Computed values

1. SiTe2 (P63/mmc): RPA@r2SCAN energy relative to the octahedral (1T) structure 252.1 meV/atom
2. TiTe2 (Pa-3): r2SCAN (remark: doubtful: it includes the strain energy of another functional's geometry) energy relative to the octahedral (1T) structure 227.2 meV/atom
3. VS2 (Pa-3): HSE06+D3(BJ) (remark: doubtful: it includes the strain energy of another functional's geometry) energy relative to the octahedral (1T) structure -265.1 meV/atom
4. PtTe2 (Pa-3): MACE-MPA-0 (machine-learned potential) (remark: doubtful: it includes the strain energy of another functional's geometry) energy relative to the octahedral (1T) structure 136.3 meV/atom
5. pyrite-type palladium diselenide: HSE12 (remark: doubtful: it includes the strain energy of another functional's geometry) energy relative to the octahedral (1T) structure 24.31 meV/atom